{"compound": "FeMn2AsO6", "space_group": "No. 146", "method": "PBE0", "volume [Å³/atom]": 10.5}